DFT results

Ba4SrSn5O15 [R-3m, no. 166], O vacancy, 9e site (0.5, 0, 0); HSE06 (remark: further charges may be stable; The perfect crystal gains by a distortion that a defect or a carrier set off in another calculation, so it is probably unstable at 0 K, and these numbers are for the undistorted form); transition level above valence band (+2/+1): 2.55 eV; transition level below conduction band (+2/+1): 0.07 eV; transition level above valence band (+1/0): 2.60 eV; transition level below conduction band (+1/0): 0.02 eV